DFT results

We ran r²SCAN+rVV10 on the reaction AsH3(g) → AsH2* + H* (dissociative adsorption; AsH2 goes to the Ge atom and H to the P atom) at the two atoms of one dimer (bare Ge and bare P) on clean germanium (001) surface with a 2×1 reconstruction (A = 2.56 nm² per surface cell) and found that its product-state bond length of the newly formed As–Ge bond is 2.45 Å and its product-state bond length of the newly formed H–P bond is 1.42 Å.